RPBE ΔSCF on r²SCAN+rVV10 geometries gives a surface W atom (bonded to 10 W, and to O and Cl of the adsorbate; 0.1 Å above the adsorbate-free surface's top heavy atom) beside the adsorbed product of the step MoO2Cl* → MoO2* + Cl* (earlier: MoO2Cl2 dissociates at its bond to Cl) on bare W(110) (coverage 0.88 per nm²) (remark: its lab check passed, but had no case like this; the product may have lower forms) a core-level W 4f7/2 binding energy (from the Fermi level, calibrated to one measured line) of 31.64 eV and a core-level W 4f7/2 binding-energy shift (relative to the substrate's own line) of 0.25 eV.